At the r2SCAN+rVV10 with HSE06 band edges level, interstitial nickel in cristobalite-like GeSe2 [I-42d] (remark: a lower state may be missing) shows a zero-phonon line for hole capture in charge state 0 of 1.35 eV, a Franck–Condon relaxation energy on hole trapping by the 0 charge state of 0.31 eV, a mean phonon energy Eph for capture of a hole by the 0 charge state of 17 meV, a Huang–Rhys factor S (lower bound, hole capture, q = 0) of 18.1, a classical barrier for nonradiative hole capture in charge state 0 of 0.88 eV and an emission bandwidth at 300 K for hole capture by a center of charge 0 of 0.30 eV.

At the r2SCAN with HSE06 band edges level, Pt on Li's site in ferroelectric LiNbO3 [R3c] shows a zero-phonon line for hole capture in charge state -1 of 2.98 eV, a Franck–Condon relaxation energy on hole trapping by the -1 charge state of 0.99 eV, a mean phonon energy Eph for capture of a hole by the -1 charge state of 50 meV, a Huang–Rhys factor S (lower bound, hole capture, q = -1) of 19.7, a classical barrier for nonradiative hole capture in charge state -1 of 1.01 eV and an emission bandwidth at 300 K for hole capture by a center of charge -1 of 0.61 eV.

At the r2SCAN+rVV10 with HSE06 band edges level, interstitial boron in ordered Mg0.5Zn0.5Se [P-4m2] (alloy with an ordered atomic arrangement) (remark: a lower state may be missing) shows a zero-phonon line for hole capture in charge state 0 of 2.07 eV, a Franck–Condon relaxation energy on hole trapping by the 0 charge state of 0.97 eV and an emission bandwidth at 300 K for hole capture by a center of charge 0 of 0.55 eV.

At the DFT-HSE06 level, P on Al's site in InAl3As4 [P-43m] (an ordered alloy) shows a zero-phonon line for hole capture in charge state 0 of 1.16 eV, a Franck–Condon relaxation energy on hole trapping by the 0 charge state of 0.18 eV, a mean phonon energy Eph for capture of a hole by the 0 charge state of 30 meV, a Huang–Rhys factor S (lower bound, hole capture, q = 0) of 5.9, a classical barrier for nonradiative hole capture in charge state 0 of 1.37 eV and a peak photon energy emitted if hole capture by the 0 charge state is radiative of 0.98 eV.

According to r2SCAN+rVV10 with HSE06 band edges, interstitial tantalum in Bi3SbTe6 [R-3m] (alloy with an ordered atomic arrangement) (remark: a charge may not be stable; a lower state may be missing; this method missed its lab check on levels) has a zero-phonon line for hole capture in charge state +2 of 0.41 eV, a Franck–Condon relaxation energy on hole trapping by the +2 charge state of 0.13 eV and an emission bandwidth at 300 K for hole capture by a center of charge +2 of 0.19 eV.

According to DFT-HSE06, niobium on the germanium site in ordered GeSe0.25S0.75 [P-1] (alloy with ordered site occupancy, 2i crystallographic site with 3 adjacent sulfur atoms, 2.44 Å away on average) has a ZPL position for electron capture by a center of charge +1 of 1.15 eV.

According to DD-RSH-CAM, interstitial platinum in wurtzite CdS [P63mc] (remark: a lower state may be missing; a charge may not be stable; this method missed its lab check on levels) has a ZPL position for electron capture by a center of charge +1 of 1.62 eV, a Franck-Condon shift dFC for capture of an electron by a center of charge +1 of 0.43 eV, an average phonon energy ⟨ħω⟩ for electron trapping at a defect of charge +1 of 30 meV, a lower bound on the Huang–Rhys factor S for electron capture in charge state +1 of 14.3, a classical energy barrier to non-radiative electron capture by the defect in charge state +1 of 0.83 eV and an emission peak energy for radiative electron capture in charge state +1 of 1.19 eV.

According to r2SCAN with HSE06 band edges, Sb on Zn's site in MgZn7Se8 [F-43m] (an ordered alloy, on the 4b site with 4 Se neighbours at a mean 2.47 Å) has a zero-phonon line for hole capture in charge state 0 of 1.94 eV, a Franck–Condon relaxation energy on hole trapping by the 0 charge state of 0.59 eV, a mean phonon energy Eph for capture of a hole by the 0 charge state of 14 meV, a Huang–Rhys factor S (lower bound, hole capture, q = 0) of 43.6, a classical barrier for nonradiative hole capture in charge state 0 of 0.77 eV and an emission bandwidth at 300 K for hole capture by a center of charge 0 of 0.42 eV.

At the DFT-HSE06 level, phosphorus on the aluminum site in luzonite Ga0.75Al0.25As [P-43m] (alloy with an ordered atomic arrangement) (remark: a charge may not be stable) shows a ZPL position for electron capture by a center of charge +2 of 0.84 eV, a Franck-Condon shift dFC for capture of an electron by a center of charge +2 of 0.18 eV, an average phonon energy ⟨ħω⟩ for electron trapping at a defect of charge +2 of 25 meV, a lower bound on the Huang–Rhys factor S for electron capture in charge state +2 of 7.3, a classical energy barrier to non-radiative electron capture by the defect in charge state +2 of 0.58 eV and an emission peak energy for radiative electron capture in charge state +2 of 0.66 eV.

According to DFT-HSE06, interstitial platinum in ordered Mg0.75Cd0.25Te [P-43m] (alloy with an ordered atomic arrangement) (remark: a lower state may be missing; this method missed its lab check on levels) has a ZPL position for electron capture by a center of charge +1 of 2.11 eV, a Franck-Condon shift dFC for capture of an electron by a center of charge +1 of 0.40 eV, an average phonon energy ⟨ħω⟩ for electron trapping at a defect of charge +1 of 21 meV, a lower bound on the Huang–Rhys factor S for electron capture in charge state +1 of 19.1, a classical energy barrier to non-radiative electron capture by the defect in charge state +1 of 1.82 eV and an emission peak energy for radiative electron capture in charge state +1 of 1.71 eV.

According to DD-RSH-CAM, rhodium on the zirconium site in ordered Hf0.5Zr0.5O2 [Cmmm] has a ZPL position for electron capture by a center of charge 0 of 4.33 eV, a Franck-Condon shift dFC for capture of an electron by a center of charge 0 of 0.96 eV, an average phonon energy ⟨ħω⟩ for electron trapping at a defect of charge 0 of 82 meV, a lower bound on the Huang–Rhys factor S for electron capture in charge state 0 of 11.8, a classical energy barrier to non-radiative electron capture by the defect in charge state 0 of 2.96 eV and an emission peak energy for radiative electron capture in charge state 0 of 3.37 eV.

According to DFT-HSE06, rhodium on the boron site in c-BAs has a ZPL position for electron capture by a center of charge +1 of 1.22 eV, a Franck-Condon shift dFC for capture of an electron by a center of charge +1 of 0.36 eV, an average phonon energy ⟨ħω⟩ for electron trapping at a defect of charge +1 of 32 meV, a lower bound on the Huang–Rhys factor S for electron capture in charge state +1 of 11.3, a classical energy barrier to non-radiative electron capture by the defect in charge state +1 of 0.53 eV and an emission peak energy for radiative electron capture in charge state +1 of 0.87 eV.

According to DD-RSH-CAM, zinc on the aluminum site in ordered Ga0.25Al0.75P [P-43m] (alloy with an ordered atomic arrangement) (remark: not converged with the cell's size; this method missed its lab check on levels) has a ZPL position for electron capture by a center of charge 0 of 2.31 eV, a Franck-Condon shift dFC for capture of an electron by a center of charge 0 of 0.28 eV, an average phonon energy ⟨ħω⟩ for electron trapping at a defect of charge 0 of 35 meV, a lower bound on the Huang–Rhys factor S for electron capture in charge state 0 of 8.1, a classical energy barrier to non-radiative electron capture by the defect in charge state 0 of 3.69 eV and an emission peak energy for radiative electron capture in charge state 0 of 2.03 eV.

At the r2SCAN with HSE06 band edges level, interstitial phosphorus in rhombohedral LaAlO3 [R-3c] (remark: a lower state may be missing) shows a zero-phonon line for hole capture in charge state +1 of 2.82 eV, a Franck–Condon relaxation energy on hole trapping by the +1 charge state of 0.99 eV, a mean phonon energy Eph for capture of a hole by the +1 charge state of 52 meV, a Huang–Rhys factor S (lower bound, hole capture, q = +1) of 18.9, a classical barrier for nonradiative hole capture in charge state +1 of 0.86 eV and an emission bandwidth at 300 K for hole capture by a center of charge +1 of 0.61 eV.

At the DD-RSH-CAM level, Fe on La's site in hexagonal La2O3 [P-3m1] (remark: this method missed its lab check on levels) shows a zero-phonon line for hole capture in charge state -1 of 4.16 eV, a Franck–Condon relaxation energy on hole trapping by the -1 charge state of 2.01 eV, a mean phonon energy Eph for capture of a hole by the -1 charge state of 45 meV, a Huang–Rhys factor S (lower bound, hole capture, q = -1) of 44.3, a classical barrier for nonradiative hole capture in charge state -1 of 0.57 eV and a peak photon energy emitted if hole capture by the -1 charge state is radiative of 2.15 eV.

At the DD-RSH-CAM level, molybdenum on the indium site in ordered In0.5Al0.5P [P-4m2] shows a ZPL position for electron capture by a center of charge +1 of 1.27 eV, a Franck-Condon shift dFC for capture of an electron by a center of charge +1 of 0.25 eV, an average phonon energy ⟨ħω⟩ for electron trapping at a defect of charge +1 of 36 meV, a lower bound on the Huang–Rhys factor S for electron capture in charge state +1 of 7.1, a classical energy barrier to non-radiative electron capture by the defect in charge state +1 of 1.01 eV and an emission peak energy for radiative electron capture in charge state +1 of 1.01 eV.

At the DFT-HSE06 level, interstitial zinc in ordered AlSb0.125As0.875 [F-43m] (alloy with an ordered atomic arrangement) (remark: a lower state may be missing; a charge may not be stable; this method missed its lab check on levels) shows a zero-phonon line for hole capture in charge state +1 of 0.95 eV and a Franck–Condon relaxation energy on hole trapping by the +1 charge state of 0.55 eV.

At the r2SCAN with HSE06 band edges level, platinum on the dysprosium site in Dy2O3 [Ia-3] (Wyckoff position 24d, coordinated by 6 O at an average distance of 2.28 Å) (remark: a charge may not be stable) shows a ZPL position for electron capture by a center of charge 0 of 2.84 eV, a Franck-Condon shift dFC for capture of an electron by a center of charge 0 of 1.42 eV, an average phonon energy ⟨ħω⟩ for electron trapping at a defect of charge 0 of 43 meV, a classical energy barrier to non-radiative electron capture by the defect in charge state 0 of 0.35 eV and a PL FWHM (300 K, electron capture, initial charge 0) of 0.71 eV.

At the DD-RSH-CAM level, interstitial Cr in BiSbTe3 [P2/m] (an ordered alloy) (remark: an unsure finite-size correction; a lower state may be missing; a charge may not be stable; this method missed its lab check on levels) shows a zero-phonon line for hole capture in charge state +1 of 0.28 eV, a Franck–Condon relaxation energy on hole trapping by the +1 charge state of 0.18 eV, a mean phonon energy Eph for capture of a hole by the +1 charge state of 12 meV, a Huang–Rhys factor S (lower bound, hole capture, q = +1) of 14.9 and a classical barrier for nonradiative hole capture in charge state +1 of 0.01 eV.